DFT results

| crystal | symmetry | system | functional | remark | result |
|---|---|---|---|---|---|
| Ti2GeSi | P21/m | - | r2SCAN meta-GGA | - | unscreened plasma energy ħω_pl 2.2 eV; rms Fermi velocity 0.36 ×10⁶ m/s; ω_log 26 meV; λ-weighted rms phonon frequency √⟨ω²⟩ 30 meV; λ⟨(ħω)²⟩ 110 meV²; λ-weighted median phonon energy 28 meV |
| NdNbO4 | C2/c | holes | r2SCAN with spin–orbit coupling | - | Seebeck coefficient S at T = 600 K and doping concentration 1e+18 cm⁻³ 762 μV/K; Seebeck coefficient S at T = 600 K and doping concentration 1e+19 cm⁻³ 564 μV/K; Seebeck coefficient S at T = 600 K and doping concentration 1e+20 cm⁻³ 368 μV/K; Seebeck coefficient S at T = 600 K and doping concentration 1e+21 cm⁻³ 183 μV/K |
| Ag2FeGaO4 | P-3m1 | - | r2SCAN+U | - | rms vibrational amplitude of silver along a single axis at T = 298 K 0.091 Å; rms vibrational amplitude of iron along a single axis at T = 298 K 0.072 Å; rms vibrational amplitude of gallium along a single axis at T = 298 K 0.067 Å; rms vibrational amplitude of oxygen along a single axis at T = 298 K 0.075 Å |
| lanthanum tetraphosphate (La2P4O13) | C2/c | - | r2SCAN meta-GGA | without LO-TO splitting | highest-frequency Γ mode without LO–TO splitting 1281 cm-1 |
| ZnV2O6 | Pbcn | - | r2SCAN meta-GGA | - | maximum polar-mode LO frequency ωLO 928 cm-1 |
| Li3ScB2O6 | P21/c | at 600 K | r2SCAN meta-GGA | - | single-grain lattice thermal conductivity κl (a axis, 100 nm grain) 3.0 W m-1 K-1; b-axis lattice thermal conductivity of a single 100 nm grain 2.3 W m-1 K-1; c-axis κph within one 100 nm crystallite 2.6 W m-1 K-1 |
| MgSb4Se7 | P-3m1 | - | r2SCAN+rVV10 and r2SCAN | - | band center of the strongest IR absorption 64 cm-1; intensity of the strongest IR band 3247 km/mol; combined IR intensity of all vibrational modes 8495 km/mol; maximum polar-mode LO frequency ωLO 280 cm-1 |
| BiMgO5P | P21/c | at 600 K | r2SCAN meta-GGA | - | upper cut-off frequency enclosing 50% of the integrated spectral thermal conductivity κ(ω) 45 cm-1; upper cut-off frequency enclosing 90% of the integrated spectral thermal conductivity κ(ω) 264 cm-1 |
| Au2SrF8 | I422 | at 300 K | r2SCAN meta-GGA | - | 50% thermal conductivity accumulation frequency at 100 nm grain size 33 cm-1; 90% thermal conductivity accumulation frequency at 100 nm grain size 128 cm-1 |
| ordered Sr2.5Ca0.5AlO4F | Fmm2 | mobile holes (h⁺) | HSE06 with spin–orbit coupling | - | highest power factor normalised by the relaxation time at 300 K 17 ×10¹⁰ W/(m K² s); highest power factor normalised by the relaxation time at 600 K 29 ×10¹⁰ W/(m K² s); highest power factor normalised by the relaxation time at 900 K 34 ×10¹⁰ W/(m K² s) |
| Cd3Te2Se | Cc | mobile holes (h⁺) | HSE06 with spin–orbit coupling | - | Seebeck coefficient S at T = 600 K and doping concentration 1e+18 cm⁻³ 575 μV/K; Seebeck coefficient S at T = 600 K and doping concentration 1e+19 cm⁻³ 379 μV/K; Seebeck coefficient S at T = 600 K and doping concentration 1e+20 cm⁻³ 195 μV/K; Seebeck coefficient S at T = 600 K and doping concentration 1e+21 cm⁻³ 64 μV/K |
| MoIn2SbO8 | Cmmm | at 300 K | r2SCAN+U | - | lattice thermal conductivity 24 W m-1 K-1; isotopically pure lattice thermal conductivity 24 W m-1 K-1; lattice thermal conductivity including grain-boundary scattering (100 nm grains) 14 W m-1 K-1; phonon thermal diffusivity 9.4 mm²/s; isochoric volumetric heat capacity 2.56 MJ/(m³ K); heat-capacity-weighted mean anharmonic linewidth relative to frequency (%) 1.2 |